Simulation summary

crystal, symmetry, system, method, remark, result
Ta-V-Co compound TaV2Co5, I4/mmm, "(100) face, t_film = 3.6 Å", DFT-PBEsol, -, work function 4.48 eV
Mg-In-Ga compound Mg4In3Ga2, -, "(110)-cut slab, around 8 Å in thickness, indices relative to the ordered structure's axes, outermost In exchanged for Cd", DFT-PBEsol, -, density of states within about 0.2 eV of the Fermi level 0.382 states/eV per atom
Sc-Zn-Bi compound Sc6ZnBi2, P-62m, "(10-10) face, t_film = 20.2 Å", DFT-PBEsol, -, surface energy 1.14 J/m²
Zr2Cr3Si (zirconium chromium silicide), P6_3/mmc, "Ti at the Cr position (Ti_Cr), sublattice concentration 1/18", MACE-MPA-0 (machine-learned potential), -, substitution energy 0.09 eV
LiScSi2O6, C2/c, -, DFT-HSE06, -, formation energy -3.07 eV per atom
Ti2AlN (titanium aluminum nitride), P6_3/mmc, "(10-10) face, t_film = 5.1 Å", DFT-r2SCAN, -, surface energy 2.47 J/m²
La3GeS2(11-20), P-3m1, t_film = 10.6 Å, DFT-PBEsol, -, density of states within about 0.2 eV of the Fermi level 0.567 states/eV per atom
chalcopyrite CuGaSe2, I-42d, "neutral Ga interstitial, 32-atom cell, from the pure elements", PET-OMAD-S (machine-learned potential), -, formation energy 2.23 eV
Fe5Co3Pt2, P4/mmm, -, DFT-r2SCAN, -, volume 12.4 Å³ per atom
Ti2V2C3 (titanium vanadium carbide), C2/m, -, r2SCAN-L, -, density of states within about 0.2 eV of the Fermi level 0.409 states/eV per atom
CdIn2Se4 (cadmium indium selenide), Fmm2, "Sc at the In position (Sc_In) (site 2 of 2), sublattice concentration 1/8", rVV10, doubtful: it includes the strain energy of another functional's geometry, substitution energy -2.10 eV
Rh-Cu compound RhCu5, R32, "neutral Cu vacancy defect (Vac_Cu) (next to 9 Cu and 3 Rh), calculated in a cell of 24 atoms", DFT-r2SCAN, -, density of states within about 0.4 eV of the Fermi level 0.522 states/eV per atom